DFT results

According to hybrid DFT (HSE06), an O vacancy with added F near the interface of amorphous SiO2 on amorphous InGaZnO4 (model 2) (1.7 Å into the amorphous SiO2 from interface 1) (remark: one site in one model) has a net magnetic moment (spin only) in charge state +1 of 0.00 μB, a length of the shortest bond formed by the F atom, with Si, charge state +1 of 1.697 Å and an IAO atomic charge of F for the defect in charge state +1 of -0.47 e. At the hybrid DFT (HSE06) level, substitutional F on the S site in freestanding 1T-SnS$_{2}$ monolayer (remark: such sites, shapes and spins missed their lab check) shows an overall spin moment when the charge is +1 of 0.0 μB, a separation between the F atom and its closest neighbour, Sn, for q = +1 of 2.35 Å, a Q$_{B}$(F) at q = +1 of -0.82 e, an overall spin moment when the charge is 0 of 1 μB, a separation between the F atom and its closest neighbour, Sn, for q = 0 of 2.23 Å and a Q$_{B}$(F) at q = 0 of -0.81 e. At the hybrid DFT (HSE06) level, V_O near the a-HfO$_{2}$/a-InGaZnO$_{4}$ interface (4.1 Å from interface 2 in a-InGaZnO$_{4}$, coordinated by 1 Ga and 3 In) (remark: one site in one model) shows a net magnetic moment (spin only) in charge state 0 of 0.00 μB and a closest In–In distance across the vacancy at charge 0 of 2.93 Å. At the hybrid DFT (HSE06) level, a vacant Si site near the SiO$_{2}$/Si(001) interface (structural model 3) (4.8 Å into the Si from interface 2, at a site bonded to 4 Si) (remark: one site in one model; the defect moves or rebonds away from this site) shows a net magnetic moment (spin only) in charge state -1 of 1 μB, a closest Si–Si distance across the vacancy at charge -1 of 2.39 Å and a maximum Hirshfeld spin moment on a single atom (Si), charge state -1 of 0.38 μB. According to hybrid DFT (HSE06), Y adatom on a freestanding 2H-MoTe$_{2}$ monolayer (remark: the spin is unsure; may be a broken-symmetry spin state; such sites, shapes and spins missed their lab check) has an overall spin moment when the charge is 0 of 1 μB and an overall spin moment when the charge is -1 of 2 μB. At the hybrid DFT (HSE06) level, hydrogen interstitial near the heterointerface of an amorphous Al$_{2}$O$_{3}$ film on amorphous InGaZnO$_{4}$ (depth of 0.1 Å in amorphous Al$_{2}$O$_{3}$ from interface 2, 1 O neighbor(s) in charge state +1, 1 Ga neighbor(s) in charge state -1) (remark: one site in one model; the H stays a proton, with its electrons on the stack's own atoms) shows a net magnetic moment (spin only) in charge state 0 of 1 μB, a length of the shortest bond formed by the H atom, with O, charge state 0 of 0.988 Å, an IAO atomic charge of H for the defect in charge state 0 of 0.31 e and a maximum Hirshfeld spin moment on a single atom (Ga), charge state 0 of 0.37 μB. According to hybrid DFT (HSE06), substitutional Sb on a threefold-coordinated Si site with three C neighbors near the 4H-SiC/SiO$_{2}$ interface (polar faces) (4H-SiC(0001) Si-face/SiO$_{2}$, interface no. 1, 0.8 Å on the semiconductor side) (remark: one site in one model) has a net magnetic moment (spin only) in charge state +1 of 1 μB, a length of the shortest bond formed by the Sb atom, with C, charge state +1 of 2.093 Å, an IAO atomic charge of Sb for the defect in charge state +1 of 1.20 e and a maximum Hirshfeld spin moment on a single atom (Sb), charge state +1 of 0.46 μB. According to hybrid DFT (HSE06), a vacant O site near the interface of SiO$_{2}$ on the (001) surface of Si$_{0.5}$Ge$_{0.5}$ strained to Si (2-coordinated site (all Si) in amorphous SiO$_{2}$, 2.1 Å away from interface 2) (remark: one site in one model; the defect moves or rebonds away from this site) has a net magnetic moment (spin only) in charge state +1 of 1 μB, a closest Si–Si distance across the vacancy at charge +1 of 4.29 Å and a maximum Hirshfeld spin moment on a single atom (Si), charge state +1 of 0.68 μB. According to hybrid DFT (HSE06), a single C atom adsorbed on suspended single-layer black phosphorus (remark: the same atoms are lower as another defect; the spin is unsure; such sites, shapes and spins missed their lab check) has an overall spin moment when the charge is 0 of 0.0 μB. At the hybrid DFT (HSE06) level, interstitial O inside the layer in free-standing monolayer 2H-MoSe2 (remark: such sites, shapes and spins missed their lab check) shows an overall spin moment when the charge is -1 of 1 μB, a separation between the O atom and its closest neighbour, Mo, for q = -1 of 1.99 Å and a Q$_{B}$(O) at q = -1 of -1.15 e. According to hybrid DFT (HSE06), substitutional Nb on the W site with an adjacent H adatom in freestanding single-layer 2H-WS$_{2}$ (remark: the same atoms are lower as another defect; such sites, shapes and spins missed their lab check) has an overall spin moment when the charge is -1 of 1 μB, a separation between the Nb atom and its closest neighbour, S, for q = -1 of 2.44 Å, a Q$_{B}$(Nb) at q = -1 of 1.65 e, a separation between the H atom and its closest neighbour, S, for q = -1 of 1.39 Å, an elevation of the hydrogen atom above the sheet's outer plane of atoms with charge -1 of 1.13 Å and a Q$_{B}$(H) at q = -1 of 0.00 e. At the hybrid DFT (HSE06) level, free-standing hexagonal BN monolayer with one N atom replaced by As (remark: such sites, shapes and spins missed their lab check) shows an overall spin moment when the charge is -1 of 1 μB, a separation between the As atom and its closest neighbour, B, for q = -1 of 2.03 Å and a Q$_{B}$(As) at q = -1 of -0.38 e.